Calculations on BaGaPO (P3m1, #156) with r2SCAN yield a Ba 5p PDOS per atom integrated over occupied states of 5.9, a VBM-referenced center of mass of the occupied Ba 5p partial DOS of -11.88 eV, a Ga 4s PDOS per atom integrated over occupied states of 0.9, a VBM-referenced center of mass of the occupied Ga 4s partial DOS of -6.28 eV, a Ga 4p PDOS per atom integrated over occupied states of 1.6 and a VBM-referenced center of mass of the occupied Ga 4p partial DOS of -3.89 eV.
Calculations on HgPaCl4 (Imma) with r2SCAN+rVV10 yield a Pa–Cl nearest-neighbor distance of 2.53 Å and a Hg–Cl nearest-neighbor distance of 3.63 Å.
Calculations on Ta$_6$Fe$_5$Ru (Cmmm, #65) with r2SCAN yield a ρλ along the worst axis of 13.6 ×10⁻¹⁶ Ω m² and a spin polarization of the current of 32 %.
With r2SCAN, we obtain for Ba3Zn2In (P4/mmm) (remark: metallic, and in good metals electrons carry most of the heat) a bulk/shear modulus ratio of 1.50, a speed of longitudinal sound waves of 2.93 km/s, a speed of sound (transverse waves) of 1.74 km/s, a v$_m$ of 1.93 km/s, a T$_{Debye}$ of 175 K and a minimal lattice thermal conductivity (k$_{min}$) of 0.33 W/mK.
Calculations on Ba$_2$YVO$_6$ (Fm$\bar{3}$m, #225) with r2SCAN yield an electron effective mass of 1.10 m_e.
With r2SCAN, we obtain for CaZnP (C2/m) an elastic stiffness constant C$_{11}$ of 148 GPa, an elastic stiffness constant C$_{12}$ of 24.5 GPa, an elastic stiffness constant C$_{13}$ of 40.5 GPa, an elastic stiffness constant C$_{22}$ of 112 GPa, an elastic stiffness constant C$_{23}$ of 47.4 GPa and an elastic stiffness constant C$_{33}$ of 83.9 GPa.
With r2SCAN, we obtain for B4CuPd12 (Im-3, cubic) an avg. Bader vol. (Pd) of 16.3 Å³, an avg. Bader vol. (Cu) of 11.8 Å³ and an avg. Bader vol. (B) of 6.0 Å³.
Calculations on Hf$_2$Co$_3$Ni (R$\bar{3}$m, #166) with r2SCAN yield an elastic stiffness constant C$_{11}$ of 315 GPa, an elastic stiffness constant C$_{12}$ of 158 GPa, an elastic stiffness constant C$_{13}$ of 107 GPa, an elastic stiffness constant C$_{33}$ of 247 GPa, an elastic stiffness constant C$_{44}$ of 74.2 GPa and an elastic stiffness constant C$_{14}$ of 14.8 GPa.
With r2SCAN, we obtain for Mg2TiIr5B2 (P4/mbm) an interband part of Im ε(ω) at a photon energy of 0.5 eV of 46, an interband part of Im ε(ω) at a photon energy of 0.75 eV of 20, an interband part of Im ε(ω) at a photon energy of 1 eV of 8.9, an interband part of Im ε(ω) at a photon energy of 1.25 eV of 12, an interband part of Im ε(ω) at a photon energy of 1.5 eV of 19 and an interband part of Im ε(ω) at a photon energy of 2 eV of 19.
With r2SCAN, we obtain for HfTaFe$_4$ (F$\bar{4}$3m, #216) a reflectance at 450 nm of 57 %, a reflectance at 550 nm of 59 %, a reflectance at 633 nm of 62 % and a reflectance at 650 nm of 62 %.
With r2SCAN+rVV10, we obtain for CaAl$_2$Te$_4$ (Cccm, #66) an Al 3p PDOS per atom integrated over occupied states of 1.8, a Te 5s PDOS per atom integrated over occupied states of 1.7, a VBM-referenced center of mass of the occupied Te 5s partial DOS of -10.57 eV, a Te 5p PDOS per atom integrated over occupied states of 4.6 and a VBM-referenced center of mass of the occupied Te 5p partial DOS of -2.06 eV.
With r2SCAN, we obtain for MgTa4Pt5 (P4/mmm) a Mg–Pt nearest-neighbor distance of 2.78 Å, a Ta–Pt nearest-neighbor distance of 2.80 Å, a nearest-neighbour Pt–Pt distance of 2.83 Å and a nearest-neighbour Ta–Ta distance of 2.83 Å.
Calculations on C$_{12}$H$_{13}$N$_3$O$_4$ (Cc, #9) with r2SCAN+rVV10 yield an average volume per atom of 9 Å³ per atom.
Calculations on PdAu2Zn4 (Cmmm) with r2SCAN yield an elastic stiffness constant C$_{11}$ of 136 GPa, an elastic stiffness constant C$_{12}$ of 116 GPa, an elastic stiffness constant C$_{13}$ of 108 GPa, an elastic stiffness constant C$_{22}$ of 190 GPa, an elastic stiffness constant C$_{23}$ of 78.1 GPa and an elastic stiffness constant C$_{33}$ of 161 GPa.
Calculations on La4NiIr2 (C2/m) with r2SCAN yield an average net Bader charge per La atom of 1.17 e, an average net Bader charge per Ni atom of -0.85 e and an average net Bader charge per Ir atom of -1.91 e.
Calculations on C18H12N4O4 (P-1) with r2SCAN+rVV10 shifted to the HSE06 gap yield a direct absorption edge (α = 1 μm⁻¹) of 4.07 eV, a calculated energy difference ΔE (absorption onset minus band gap) of 0.03 eV, a direct absorption edge (α = 10 μm⁻¹) of 4.27 eV, a direct optical absorption coefficient α at λ = 589 nm of 0.00 per μm and a maximum theoretical PV efficiency for a 0.5-micrometer-thick absorber (direct absorption only) of 0.0 %.